First-principles data

Crystal	Space group	Method	Result
tetragonal VInMgO₄	P4₁	r²SCAN+U	E_f -2.43 eV per atom
GaGeSe3	P-31m	r²SCAN+rVV10	calculated band-gap energy 0.91 eV
orthorhombic Np₂BaF₁₁	Ibam	DFT-r2SCAN	magnitude of the Np spin magnetic moment with spin-orbit coupling 2.02 μ_B; net spin magnetisation including spin-orbit coupling 0.00 μB per formula unit
cubic AuAgCuMg	F4̄3m	DFT-r2SCAN	minimum Cu–Ag interatomic distance 2.74 Å; minimum Mg–Ag interatomic distance 2.74 Å; minimum Mg–Au interatomic distance 2.74 Å
cubic In₇Br₉	Pa3̄	r²SCAN+rVV10	shear modulus of elasticity 9.3 GPa; Young's modulus 23.9 GPa; Poisson coefficient 0.28; mass per unit volume 5.11 g/cm^3; incompressibility K 18.1 GPa; elastic anisotropy index Aᵁ 0.08
Ti6SiSb2	P-62m	DFT-r2SCAN	imaginary part of the dielectric constant due to interband transitions at 3 eV 15; imaginary part of the dielectric constant due to interband transitions at 5 eV 11
tetragonal Al₂AgIr₂NiTi₂	P4̄m2	DFT-r2SCAN	4d orbital population per Ag atom (occupied states) 9.7; band center ε_4d − E_F of occupied Ag states -6.08 eV; 3p orbital population per Al atom (occupied states) 2.6; band center ε_3p − E_F of occupied Al states -4.04 eV
monoclinic SnAu₁₁Sr	C2/m	DFT-r2SCAN	mean imaginary part of the interband dielectric function from 800 to 2500 nm 53
monoclinic Ga₂CdBr₂Cl₂	C2/m	r²SCAN+rVV10	occupied Br 4p band centre relative to the VBM -2.04 eV; 3p orbital population per Cl atom (occupied states) 5.4; occupied Cl 3p band centre relative to the VBM -2.92 eV
orthorhombic Cr₃C	Cmcm	DFT-r2SCAN	max. atomic-sphere spin moment m_s 1.81 μ_B
tetragonal ZnRu₄Sc₅	P4/mmm	DFT-r2SCAN	cell volume per atom 16.8 Å^3/atom
MnCoAl5	P4/mmm	DFT-r2SCAN	imaginary part of the dielectric constant due to interband transitions at 0.5 eV 30; imaginary part of the dielectric constant due to interband transitions at 0.75 eV 21; imaginary part of the dielectric constant due to interband transitions at 1 eV 26; imaginary part of the dielectric constant due to interband transitions at 1.25 eV 23; imaginary part of the dielectric constant due to interband transitions at 1.5 eV 23; imaginary part of the dielectric constant due to interband transitions at 2 eV 20